Simulation summary

Fr2H6Pd (space group Fm-3m, No. 225), at 4 GPa by optB86b-vdW => volume per atom 17.0 Å3/atom
Rh3Ta2Y (space group P4/mmm, No. 123) by DFT-PBEsol => volume per atom 17.1 Å3/atom
CuIr2Zn4 (space group Cmmm, No. 65) by r2SCAN+SOC => volume per atom 14.5 Å3/atom
CSi7 (space group Pmm2, No. 25), uniaxial strain ε = -2.4% along [100] by DFT-PBEsol => volume per atom 16.9 Å3/atom
CaCu2GaSi (space group I4mm, No. 107) by DFT (r2SCAN) => volume per atom 16.8 Å3/atom
AgCdCuS2SiTe2 (space group C2, No. 5) by HISS+SOC => volume per atom 24.9 Å3/atom
RuSi2 (space group Fm-3m, No. 225) by MACE-MPA-0 (machine-learned potential) => volume per atom 15.3 Å3/atom
Ag2Cu3Ni (space group P2/m, No. 10) by DFT-PBEsol => volume per atom 13.0 Å3/atom
Ba2O6TeZn (space group Fm-3m, No. 225) by SevenNet-0 (machine-learned potential) => volume per atom 14.1 Å3/atom
CaMgPb (space group Pnma, No. 62) by PET-OMAD-S (machine-learned potential) => volume per atom 27.2 Å3/atom
Cs2GeF2Cl4 (space group I4/mmm), +3% biaxial strain in the (001) plane by DFT (LDA) => volume per atom 26.0 Å3/atom
PtAu (space group P4/nmm) by EAM (force field) => volume per atom 16.2 Å3/atom